1. hydroxylated β-Ga2O3(010) at a terminal OH coverage of 5.8 nm⁻² and a bridging OH coverage of 5.8 nm⁻², surface Ga atom (bonded to 4 O, and to N of the adsorbate; 1.9 Å below the adsorbate-free surface's top heavy atom) beside the adsorbed product of the step O-Sn(NMe2)3* + H2O → O-Sn(NMe2)2(OH)* + HNMe2 (earlier: Sn(NMe2)4 binds at O-H and loses NMe2 as HNMe2), adsorbate coverage of 0.73 per nm²: r2SCAN ΔSCF on r2SCAN+rVV10 geometries (remark: its lab check passed, but had no case like this; its calibration, in a metal, may not carry over; the product may have lower forms) Ga 2p3/2 binding energy (referenced to the vacuum level of the adsorbate-free surface, calibrated to one measured line) 1122.54 eV
2. clean GaN(10-10), surface Ga atom (bonded to 3 N, and to O of the adsorbate; 0.1 Å above the adsorbate-free surface's top heavy atom) beside reacted iPrOH (split into C3H7O (on Ga) and H (on N)), adsorbate coverage of 1.01 per nm²: HSE06 ΔSCF on r2SCAN+rVV10 geometries (remark: its lab check passed, but had no case like this; its calibration, in a metal, may not carry over; other products may be lower) Ga 2p3/2 binding energy (referenced to the vacuum level of the adsorbate-free surface, calibrated to one measured line) 1121.71 eV